compound; space group; system; theory; remark; result
trigonal ordered W1.5Mo1.5CrN4; #156; substitutional Sb on the Mo site (site 3 of 3), 16.7% Sb; HSE; -; density of states within about 0.4 eV of the Fermi energy 0.312 states/eV per atom
monoclinic Ca2Ta2O7; #12; (110) slab, 16.3 Å film; optB86b-vdW; -; electron affinity χ 2.6 eV
tetragonal Al2SnSe; #122; -; r²SCAN-L; -; heat of formation -0.3 eV atom⁻¹
rhombohedral ordered In0.25Ga0.75Se0.75S0.25; #160; neutral vacant Ga site (next to 1 In and 3 Se), 32-atom cell, from the pure elements; mBEEF; doubtful: it includes the strain energy of another functional's geometry; E_f 2.3 eV
rhombohedral ordered Cd0.8Zn0.2S0.8Se0.2; #160; -; GGA-PBEsol; -; bulk modulus B0 62 GPa
La4SnPb3O4; I4mm; -; SevenNet-0 (machine-learned potential); -; heat of formation -2.2 eV atom⁻¹
orthorhombic ZrPd2Cu; #59; (001) slab, 9.7 Å film; MACE-MPA-0 (machine-learned potential); -; surface formation energy 1.7 J/m²
orthorhombic WRh2Co; #40; -; GGA-PBEsol; -; "density of states within about 0.4 eV of the Fermi energy 0.723 states/eV per atom; spin polarization near the Fermi level -2.91 %; largest on-site spin moment 0.661 μB"
tetragonal La2YSb2; #127; substitutional Ga on the Sb site, 1 in 16; r²SCAN; -; energy of substitution 1.4 eV
tetragonal Ti3Mn2; #123; substitutional Ni on the Mn site (site 1 of 2), 1 in 16; r²SCAN; doubtful: the cells may be in different spin or electronic states, so their differences needn't come from the stated change; energy of substitution -0.7 eV
In2Ga3AlAs6; P2; neutral In vacancy, 24-atom cell; optB86b-vdW; -; calculated ε(lowest unoccupied) − ε(highest occupied) 0.000 eV
monoclinic FeCoNi3Pt3; #12; -; GAM; -; net magnetization 1.1 μB per atom
orthorhombic PtGe; -; (110) slab, 7.8 Å film; r²SCAN+SOC; -; density of states within about 0.2 eV of the Fermi energy 0.392 states/eV per atom
orthorhombic ScNiSi3; #65; (100) slab, 5.7 Å film; BEEF-vdW; -; E_vac − EF 4.8 eV
hexagonal Zr2N2Te; #194; substitutional As on the Te site, 1 in 6; r²SCAN; -; "lattice parameter along the a axis 3.682 Å; c 14.06 Å; mean dopant–neighbour distance over the 18 closest atoms 3.349 Å; lattice volume change on a per-atom basis -1.415 %"
CaMgLaAg; P4mm; In substituting for Mg, 1 in 8; r²SCAN; -; "lattice parameter along the a axis 3.806 Å; c 7.901 Å; mean dopant–neighbour distance over the 14 closest atoms 3.604 Å; lattice volume change on a per-atom basis -0.525 %"